First-principles data

| Formula | Symmetry | Case | Functional | Calculated widest gap near the Fermi level [eV] | Calculated gap between filled and empty levels [eV] |
|---|---|---|---|---|---|
| Bi2Se3O10 | C2/c | Sb_Bi, 1 in every 4 substituted | HSE06 | 4.906 | 4.906 |